First-principles data

Formula  System  Functional  Remark  Result
Sc-doped polar orthorhombic Hf0.5Zr0.5O2 (Pca2₁) with Sc on 6.25% of cation sites and charge-compensating vacancies on 1.56% of O sites  (001) epitaxial film, biaxial strain of +1%, alloy modelled by one Hf15Zr15Sc2O63 SQS, spatially uniform switching via a tetragonal structure  r²SCAN+rVV10  not checked against measurements  energy barrier for polarization reversal 49.7 meV per formula unit; energy difference between the reversed and initial states at fixed dopant positions 6.4 meV per formula unit; c-axis spontaneous polarization, half the polarization change on switching 46.9 μC/cm2
reaction Ir(MeCp)(chd)* → Ir(cyclo[CH2CHCHCHCHCH])(MeCp)* + H* on Ir(111) precovered with 5.0 O per nm²  1.61 nm² cell, chd: 1,3-cyclohexadiene  rev-vdW-DF2  -  C–H distance in the transition state, breaking bond 1.49 Å; modulus of the imaginary harmonic frequency of the transition structure on a rigid slab 483 cm^-1; net Bader charge of the adsorbate at the transition state 0.64 e; ZPE correction to Ea,fwd -0.07 eV
reaction Mo(N(CH3)2)4* → Mo(N(CH3)2)3* + N(CH3)2* on Si-terminated tetragonal MoSi2(112) precovered with 15.7 Si per nm²  slab cell with a surface area of 1.65 nm²  rev-vdW-DF2  this method missed its lab check on clean surfaces' barriers; the surface itself rearranges; the layer rearranges into a lower form than its reference; an adsorbed state may be short-lived; the barrier may be too high, as the path starts above the reactants' lowest state; the search may have missed a lower arrangement of the layer; the layer is metastable  activation energy from the adsorbed reactant 0.66 eV
elementary step Ta(CH3)3Cl2* + AlI3* → Ta(CH3)3Cl* + AlClI3* on Al-terminated Al3Ta(110)  -  r²SCAN+rVV10//rev-vdW-DF2  the same calculation in rev-vdW-DF2 missed its lab check; an adsorbed state has a lower form, perhaps behind a barrier; no saddle was found on the path; further bonds break past the saddle  forward barrier on the proposed reaction coordinate, measured from the reactants adsorbed apart from each other 0.72 eV